DFT results

Calculations on Ni8N (Fm-3m, #225) with r²SCAN+SOC yield a D(E) averaged from about 0.2 eV below to about 0.2 eV above EF of 1.176 states/eV per atom, a maximum site-projected spin moment of 0.799 μ_B and a magnitude of the largest atomic orbital magnetic moment of 0.066 μ_B.
With SCAN+rVV10, we obtain for TaAu (Cmme) (at 5 GPa) a D(E) averaged from about 0.2 eV below to about 0.2 eV above EF of 0.639 states/eV per atom and a mean carrier speed at the Fermi energy of 5.195 10⁵ m/s.
With HSE06, we obtain for Al4CdPdY2 (Amm2, #38) a D(E) averaged from about 0.2 eV below to about 0.2 eV above EF of 0.302 states/eV per atom.
With HISS+SOC, we obtain for Al3RhRu2 (Cmmm, #65) a D(E) averaged from about 0.2 eV below to about 0.2 eV above EF of 0.241 states/eV per atom.
Calculations on Cd3Sb2 (P-3m1, #164) with HSE06 yield a D(E) averaged from about 0.2 eV below to about 0.2 eV above EF of 0.238 states/eV per atom.
With HSEsol, we obtain for Au2Al (I4/mcm) (on the lattice of Au2In) (remark: doubtful) a D(E) averaged from about 0.2 eV below to about 0.2 eV above EF of 0.270 states/eV per atom.
Calculations on AlPt5Si (P4/mmm, #123) with HSE06 yield a D(E) averaged from about 0.2 eV below to about 0.2 eV above EF of 0.327 states/eV per atom, a polycrystalline shear modulus in the Voigt-Reuss-Hill approximation of 95.87 GPa, a Hill Young's modulus EH of 253.7 GPa, a C11 of 339.8 GPa, a C12 of 217.8 GPa and a C13 of 169.2 GPa.
With WC, we obtain for AuInGa2 (P4/mmm) (on the lattice of AuInSn2) a D(E) averaged from about 0.2 eV below to about 0.2 eV above EF of 0.477 states/eV per atom.
Calculations on InAuAg2 (P4/mmm, #123) (on the lattice of Pd2AuIn) with r²SCAN+SOC yield a D(E) averaged from about 0.2 eV below to about 0.2 eV above EF of 0.255 states/eV per atom.
With HSE06, we obtain for PtRhLu (Imma, #74) a D(E) averaged from about 0.2 eV below to about 0.2 eV above EF of 0.705 states/eV per atom.
Calculations on Ti5Rh4Al (P4/mmm) with r²SCAN+SOC yield a D(E) averaged from about 0.2 eV below to about 0.2 eV above EF of 1.076 states/eV per atom.
With r²SCAN-L, we obtain for Hf3S2Se3Te (P3m1, #156) a D(E) averaged from about 0.2 eV below to about 0.2 eV above EF of 0.183 states/eV per atom.
With HSE06, we obtain for TiVGe (P4/nmm) a D(E) averaged from about 0.2 eV below to about 0.2 eV above EF of 0.403 states/eV per atom.
With LDA, we obtain for L12 Rh3Ta (+1.2% uniaxial strain along [001]) a D(E) averaged from about 0.2 eV below to about 0.2 eV above EF of 0.516 states/eV per atom, a mean carrier speed at the Fermi energy of 5.462 10⁵ m/s, a strain energy Es of 2.208 meV per atom and a σ (uniaxial, tension positive) of 4.264 GPa.
Calculations on Au2CuSn (R3m) (-1.5% biaxial strain in the (10-10) plane) with vdW-DF-cx yield a D(E) averaged from about 0.2 eV below to about 0.2 eV above EF of 0.357 states/eV per atom, a mean carrier speed at the Fermi energy of 9.374 10⁵ m/s and a mean in-plane stress σ∥ (positive = tensile) of -0.480 GPa.
Calculations on half-Heusler PtMgSb (+1% biaxial strain in the (110) plane) with vdW-DF-cx yield a D(E) averaged from about 0.2 eV below to about 0.2 eV above EF of 0.418 states/eV per atom, a mean carrier speed at the Fermi energy of 7.775 10⁵ m/s, a strain energy Es of 1.727 meV per atom and a mean in-plane stress σ∥ (positive = tensile) of 1.307 GPa.
Calculations on Fe3SnGe2 (P6/mmm, #191) with BEEF-vdW yield a D(E) averaged from about 0.2 eV below to about 0.2 eV above EF of 0.875 states/eV per atom, a degree of spin polarisation around EF of -20.42 % and a maximum site-projected spin moment of 1.804 μ_B.
With r2SCAN, we obtain for ZnAuNi2 (Cmmm, #65) (remark: doubtful: the average over energy may be far from the value at the Fermi level itself, and can even change the other way) a D(E) averaged from about 0.2 eV below to about 0.2 eV above EF of 0.626 states/eV per atom.
With r2SCAN, we obtain for CaZrIr2 (P4/mmm) (-4.5% biaxial strain in the (001) plane) (remark: doubtful) a D(E) averaged from about 0.2 eV below to about 0.2 eV above EF of 0.334 states/eV per atom and a mean carrier speed at the Fermi energy of 7.756 10⁵ m/s.
With r2SCAN, we obtain for PbPt2Sc (Fm-3m, #225) a D(E) averaged from about 0.2 eV below to about 0.2 eV above EF of 0.472 states/eV per atom and a mean carrier speed at the Fermi energy of 7.270 10⁵ m/s.
With LDA, we obtain for GaRe5 (Cmmm, #65) (on the lattice of Mn5Ga) a D(E) averaged from about 0.2 eV below to about 0.2 eV above EF of 0.601 states/eV per atom.
With vdW-DF2, we obtain for Sc2CuPd (Fm-3m, #225) a D(E) averaged from about 0.2 eV below to about 0.2 eV above EF of 0.828 states/eV per atom and a mean carrier speed at the Fermi energy of 4.341 10⁵ m/s.
Calculations on Ga4CuNi2 (I4/mmm, #139) with r²SCAN+rVV10 yield a D(E) averaged from about 0.2 eV below to about 0.2 eV above EF of 0.337 states/eV per atom.
Calculations on Cu4HfSc (P4/mmm, #123) (on the lattice of ScHfAu4) with PBEsol yield a D(E) averaged from about 0.2 eV below to about 0.2 eV above EF of 0.446 states/eV per atom, a free-carrier plasma energy averaged over all directions of 3.291 eV, a basal-plane Drude plasma energy ħω_p of 3.718 eV, a ρ0λ averaged over transport directions of 21.10 10⁻¹⁶ Ω m² and a basal-plane ρλ of 16.06 10⁻¹⁶ Ω m².
Calculations on Ti3NbSb2P2 (P3m1, #156) (+3% uniaxial strain along [0001], other dimensions held) with r2SCAN yield a D(E) averaged from about 0.2 eV below to about 0.2 eV above EF of 0.439 states/eV per atom, a strain energy Es of 10.19 meV per atom and a σ (uniaxial, tension positive) of 5.750 GPa.
Calculations on SnSTe (P-6m2, #187) (on the lattice of TiSTe) with v2-sregTM yield a D(E) averaged from about 0.2 eV below to about 0.2 eV above EF of 0.455 states/eV per atom.
Calculations on MgPd2Hf (P63/mmc, #194) with LDA yield a D(E) averaged from about 0.2 eV below to about 0.2 eV above EF of 0.583 states/eV per atom.
Calculations on Y2SbO2 (I4/mmm, #139) with PBEsol+SOC yield a D(E) averaged from about 0.2 eV below to about 0.2 eV above EF of 0.134 states/eV per atom.
Calculations on CuNiSb2 (P-3m1, #164) (+2% biaxial strain in the (11-20) plane) with SCAN+rVV10 yield a D(E) averaged from about 0.2 eV below to about 0.2 eV above EF of 0.357 states/eV per atom, a mean carrier speed at the Fermi energy of 7.689 10⁵ m/s, a strain energy Es of 6.212 meV per atom and a mean in-plane stress σ∥ (positive = tensile) of 2.967 GPa.
With optB86b-vdW, we obtain for WRuSiGe3 (Amm2) a D(E) averaged from about 0.2 eV below to about 0.2 eV above EF of 0.630 states/eV per atom.
Calculations on HgNi2FeN (P4/mmm, #123) with OFR2 yield a D(E) averaged from about 0.2 eV below to about 0.2 eV above EF of 0.513 states/eV per atom, a degree of spin polarisation around EF of -20.29 % and a maximum site-projected spin moment of 2.382 μ_B.
With LAK, we obtain for AgPt2Ru (P4/mmm, #123) a D(E) averaged from about 0.2 eV below to about 0.2 eV above EF of 0.998 states/eV per atom and a mean carrier speed at the Fermi energy of 3.706 10⁵ m/s.